a-In-Zn-O (cation ratio In:Zn = 5:1), O atom (bonded to 3 In and 1 Zn; 3.11 Å from the defect) at an O vacancy (charge +2; the missing O was bonded to 3 In; nearest metals In at 2.5 Å, In at 2.6 Å, In at 2.6 Å, In at 3.4 Å and In at 3.4 Å); r²SCAN (remark: not checked against measurements; a learned potential made the glass; without the cell's charged background, about 0.2 eV higher per unit of positive charge; with the core hole its sign may differ); initial-state O 1s binding-energy shift (relative to its element's mean in the defect-free film) 0.68 eV; initial-state O 1s binding-energy shift (relative to the same atom without the defect) 0.35 eV
unpassivated θ-TaN(0001), Ta-terminated, ordered monolayer of the phosphonic acid C12H27O3P (R-PO(OH)2 → RPO3H* + ½ H2, R = dodecyl), 4.48 × 10¹⁴ molecules/cm², 1 per cell; rev-vdW-DF2 (remark: this kind of calculation missed its lab check); monolayer thickness (from the uncoated surface's top atom to the molecules', not counting H) 15.1 Å